Calculated properties

InBNSb (11-20) surface [R3m, #160], film 3.6 angstroms in thickness by DFT-LDA (remark: doubtful: it includes the strain energy of another functional's geometry) => γ_surf 0.7 J/m^2
zircon-type LaVO4 (1 0 0) surface, film 3.8 angstroms in thickness by DFT (PBEsol) (remark: doubtful: it includes the strain energy of another functional's geometry) => γ_surf 0.5 J/m^2
CuAl3 (1 1 1) surface [Pm-3m, #221], film 6.8 angstroms in thickness by PET-OMat-S (machine-learned potential) => γ_surf 0.7 J/m^2
SnSiO4 (1 0 0) surface [Pmn21, #31], film 5.9 angstroms in thickness by rigid-ion Morse (force field) => γ_surf 1.4 J/m^2
TaN (10-10) surface [P-62m, #189], film 6.0 angstroms in thickness by DFT (PBEsol) => γ_surf 3.7 J/m^2
SnGeO4 [I41md], (110) surface, 9.4 Å film by DFT (PBE) => γ_surf 0.8 J/m^2
wurtzite ZnO [P63mc], (11-20) surface, 6.6 Å film by DFT (PBE) => γ_surf 0.9 J/m^2
marcasite FeS2 [Pnnm], (001) surface, 8.5 Å film by DFT (r2SCAN) (remark: doubtful: it includes the strain energy of another functional's geometry) => γ_surf 1.5 J/m^2
Ta2O5 (0 1 0) surface [Cmmm, #65], film 6.5 angstroms in thickness by SCAN (remark: doubtful: it includes the strain energy of another functional's geometry) => γ_surf 0.8 J/m^2
AgCuF4 [P21/c], (001) surface, 10.6 Å film by DFT-LDA => γ_surf 0.3 J/m^2
HgCd2S2Se (11-20) surface [P3m1, #156], film 4.2 angstroms in thickness by DFT (PBEsol) => γ_surf 0.3 J/m^2
rock-salt TaC [Fm-3m], (110) surface, 14.1 Å film by DFT (PBEsol) => γ_surf 3.6 J/m^2; vs experiment: TaC (phase not stated): mean surface energy = 1.29 J/m² (1373 K)
GaSb (1 1 0) surface, film 17.3 angstroms in thickness by DFT (PBE) (remark: doubtful: it includes the strain energy of another functional's geometry) => γ_surf 0.5 J/m^2
TiO2(B), (1 0 0) face, film 17.5 angstroms in thickness by MACE-MPA-0 (machine-learned potential) => γ_surf 0.7 J/m^2; vs experiment: TiO2 (rutile, P42/mnm): mean surface energy = 2.2 J/m² (anhydrous surface)
SnSSe (1 1 0) surface [Imma, #74], film 10.6 angstroms in thickness by DFT (PBEsol) => γ_surf 0.3 J/m^2
GaAlO3 [R3c], (11-20) surface, 9.9 Å film by PBE+D3 (remark: doubtful: it includes the strain energy of another functional's geometry) => γ_surf 2.0 J/m^2
InGa2As3 (1 1 0) surface [Cmc21, #36], film 12.0 angstroms in thickness by DFT (PBE) (remark: doubtful: it includes the strain energy of another functional's geometry) => γ_surf 0.4 J/m^2
orthorhombic PtSi (0 1 0) surface, film 5.4 angstroms in thickness by RPBE (remark: doubtful: it includes the strain energy of another functional's geometry) => γ_surf 1.4 J/m^2
Sc3Ga2N5 (0 0 1) surface [C2/m, #12], film 4.9 angstroms in thickness by PET-OMat-S (machine-learned potential) => γ_surf 1.7 J/m^2
Mg2SnSiN4 [I-4], (100) surface, 9.5 Å film by PBE+D3 (remark: doubtful: it includes the strain energy of another functional's geometry) => γ_surf 3.1 J/m^2
Hf3TiC2N2 (1 1 0) surface [P4mm, #99], film 4.5 angstroms in thickness by PET-OMAD-S (machine-learned potential) => γ_surf 1.6 J/m^2
Ni2InSb [Pmn21], (100) surface, 3.8 Å film by DFT (PBE) => γ_surf 0.8 J/m^2
TiSi2-type TiGe2 (0 0 1) surface, film 4.4 angstroms in thickness by DFT (PBE) => γ_surf 1.3 J/m^2
In2AlAs2Sb [Imm2], (100) surface, 8.7 Å film by SCAN (remark: doubtful: it includes the strain energy of another functional's geometry) => γ_surf 0.6 J/m^2